Calculated properties

Na<sub>2</sub>BaPuCl<sub>8</sub> [No. 10] by r2SCAN+U => width of the fully spin-polarized energy window below the VBM 0.00 eV, conduction band edge splitting ΔE<sub>c</sub> between spin channels 1.06 eV